First-principles data

r2SCAN meta-GGA gives Cd3MgSe4 (Cm, no. 8) a polycrystalline transverse sound velocity of 1.760 km/s and an elastic Debye temperature θD of 193.9 K.
DFT (PBEsol) gives Zn2SnRb2Te4 (C2/m, no. 12) a polycrystalline transverse sound velocity of 1.601 km/s and an elastic Debye temperature θD of 165.1 K.